Crystal; Case; Functional; Remark; Result
AlN(0001) surface precovered with 3/4 ML OH and 1/4 ML H2O atop Al, with 4.0 HF per nm² then adsorbed; 1.00 nm² cell; r²SCAN+rVV10; "a rebuilt layer, which a real surface needn't reach; the polar slab has an unscreened field; the starting surface has a lower form"; "mean Bader charge per added fluorine atom bonded to 1 Al -0.89 e; mean F-Al bond distance for added F coordinated to 1 Al 1.685 angstrom"
S-covered Mo(211) at a coverage of 4.1 S atoms/nm², starting from the clean surface; 0.97 nm² cell; r²SCAN+rVV10; r2SCAN+rVV10's magnetism here may be an artefact; "mean Bader charge per added sulfur atom bonded to 4 Mo -0.98 e; mean S-Mo bond distance for added S coordinated to 4 Mo 2.503 angstrom"
initially bare rutile GeO2(110), after replacing 0.9 O per nm² by S; 1.07 nm² cell; r²SCAN+rVV10; sensitive to the slab's thickness; "mean Bader charge per added sulfur atom bonded to 2 Ge -0.77 e; mean S-Ge bond distance for added S coordinated to 2 Ge 2.218 angstrom"
HCl-covered GaAs(110) (0.7 HCl/nm², initially bare); 1.35 nm² cell; r²SCAN+rVV10; -; "mean Bader charge per added chlorine atom bonded to 1 Ga -0.63 e; mean Cl-Ga bond distance for added Cl coordinated to 1 Ga 2.186 angstrom"